Crystal & Symmetry & System & Functional & Result \\
\hline
Rb$_2$Zn$_2$OSe$_2$ & C2/m & +2% uniaxial strain along [100], other dimensions held & PET-OMat-S+D3(BJ) (machine-learned potential) & strain energy per atom 2.533 meV/atom; stress along the uniaxial loading direction (positive for tension) 1.669 GPa \\
TiSiC2 & R3m & at 4.5 GPa & DFT (PBEsol) & atomic volume 11 Å³ per atom \\
Cd$_5$SeTe$_4$ & I-4 & - & r2SCAN meta-GGA & density 5.645 g/cm³; average nearest-neighbor distance 2.753 Å; unit-cell edge length a 10.23 Å; c 6.471 Å; mean bond length between the Cd site and its 4 nearest neighbours 2.804 Å \\
MoPt$_3$ & I4/mmm & - & LDA+SOC & density of electronic states g(E) within roughly 0.2 eV on either side of the Fermi level 0.800 states/eV per atom \\